Computed values

At the r2SCAN shifted to the HSE06 gap level, bixbyite-type thulium(III) sulfide (remark: 4f levels left out) shows a refractive index at long wavelengths of 2.33, an electronic permittivity of 5.43, a refractive index at 589 nm of 2.44, a Abbe number of 16, an onset of direct absorption at 1 per μm of 3.89 eV and a calculated onset above band gap of 0.71 eV.

According to DFT (r2SCAN), Ca3Ni2Cu2Sb4 (P-3m1) has a states at the Fermi level of 0.47 per eV per atom.

At the r2SCAN with spin–orbit coupling level, Sr4Se3S (R-3m) shows a valence split off energy of 0.35 eV, a valence spin splitting of 0.00 meV, a valence spin splitting coefficient α of 0.00 eV Å, a conduction spin splitting of 0.00 meV and a conduction spin splitting coefficient α of 0.00 eV Å.

According to DFT (r2SCAN), tetragonal Ge2 Rh4 Zn1 (P4/mmm) has a states at the Fermi level of 0.32 per eV per atom.